Calculated properties

At the GGA-PBEsol level, a neutral Ni-on-Nb antisite in Nb6NiAu [Pm-3] (32-atom cell, from the pure elements) shows a defect formation energy of 0.26 eV.

At the r²SCAN level, the point defect Vac_W⁰ in CoNiP₄W₂ [P3̄m1] (32-atom cell, from the pure elements) shows a defect formation energy of 2.59 eV.

At the r2SCAN+rVV10 level, the point defect Seᵢ⁰ in Li₂MnSe₄Sn [I4̄] (32-atom cell, from the pure elements) (remark: doubtful: it includes the strain energy of another functional's geometry) shows a defect formation energy of 1.34 eV.

According to MACE-MPA-0 (machine-learned potential), a neutral B interstitial in Zr5CN4 [Immm] (30-atom cell, from the pure elements) has a defect formation energy of 3.35 eV.

According to GGA-PBEsol, a neutral Ba-on-La antisite in BaLa2Mn2O7 [I4/mmm] (24-atom cell, from the pure elements) has a defect formation energy of 1.72 eV.

According to PET-MAD-S 1.6 (machine-learned potential), the point defect Vac_Al⁰ (site 1 of 2) in Al₃NbPt₁₂ [P4/mmm] (32-atom cell, from the pure elements) has a defect formation energy of 3.50 eV.

At the PET-MAD-S 1.6 (machine-learned potential) level, the point defect Vac_Zn⁰ in Ru₅Ta₄Zn [P4/mmm] (40-atom cell, from the pure elements) shows a defect formation energy of 1.77 eV.

At the r2SCAN+SOC level, the point defect Pb_Se⁰ (site 2 of 5) in Pb₂Se₅Sn₄Te [P3m1] (36-atom cell, from the pure elements) (remark: doubtful: it includes the strain energy of another functional's geometry) shows a defect formation energy of 2.25 eV.

According to r2SCAN+rVV10, the point defect Si_Co⁰ (next to 2 Si and 6 V) in CoSiV [R3̄m] (24-atom cell, from the pure elements) has a defect formation energy of 0.42 eV.

At the r²SCAN level, a neutral Ti-on-Ta antisite (site 1 of 2) in Ta2TiSi3C6 [P3m1] (36-atom cell, from the pure elements) shows a defect formation energy of -0.68 eV.

According to MACE-MPA-0 (machine-learned potential), the point defect Iᵢ⁰ in ordered Cs₀.₅Li₀.₅I [P4/nmm] (64-atom cell, from the pure elements) has a defect formation energy of -0.09 eV.

According to OFR2, the point defect Vac_Ga⁰ (site 3 of 3) in As₂BGa₃N₂ [Cm] (32-atom cell, from the pure elements) (remark: doubtful: it includes the strain energy of another functional's geometry) has a defect formation energy of 1.05 eV.

According to MACE-MPA-0 (machine-learned potential), the point defect In_Ag⁰ (10-fold site) in Ag₁₂In₆Sn [R3̄] (38-atom cell, from the pure elements) has a defect formation energy of 0.08 eV.

According to r²SCAN, the point defect Va_V⁰ in Pd₂VZn [P4/mmm] (32-atom cell, from the pure elements) has a defect formation energy of 2.03 eV.

At the r2SCAN+rVV10 level, a neutral Ir vacancy (site 1 of 2) in CrIr2Rh [I-4m2] (32-atom cell, from the pure elements) (remark: doubtful: it includes the strain energy of another functional's geometry) shows a defect formation energy of 2.48 eV.

According to r²SCAN, a neutral Xe interstitial in PtSnS [Pca21] (24-atom cell, from the pure elements) has a defect formation energy of 10.23 eV.

At the PET-OMAD-S (machine-learned potential) level, the point defect Vac_Al⁰ (next to 8 Al, 1 Nb and 3 Ti) in Al₆NbTi [C2/m] (24-atom cell, from the pure elements) shows a defect formation energy of 2.35 eV.

At the r²SCAN level, the point defect W_Mo⁰ in Mo₃Ta₃W₂ [R3̄m] (32-atom cell, from the pure elements) shows a defect formation energy of 0.15 eV.

According to GGA-PBEsol, the point defect Va_Pd⁰ in AlPdV₆ [Pm3̄] (32-atom cell, from the pure elements) has a defect formation energy of 3.83 eV.

At the HSE level, the point defect Vac_Ga⁰ (site 2 of 2) in ordered Ga₀.₃₇₅Al₀.₆₂₅As [Pmm2] (64-atom cell, from the pure elements) (remark: doubtful: it includes the strain energy of another functional's geometry) shows a defect formation energy of 4.76 eV.

At the r²SCAN level, the point defect Hᵢ⁰ in Pt₄Si [P4/nmm] (40-atom cell, Si-rich) shows a defect formation energy of 0.41 eV.

According to r2SCAN+rVV10, the point defect Vac_Zn⁰ (next to 4 S) in Cd₄S₅TeZn₂ [P3m1] (36-atom cell, from the pure elements) has a defect formation energy of 4.03 eV.

At the MACE-MPA-0 (machine-learned potential) level, the point defect Mn_Sb⁰ in CrMnRuSb [F4̄3m] (32-atom cell, from the pure elements) shows a defect formation energy of 0.27 eV.

At the PET-OMAD-S (machine-learned potential) level, the point defect Hᵢ⁰ in AlGa₅Sn [P4/mmm] (28-atom cell, from the pure elements) shows a defect formation energy of 1.15 eV.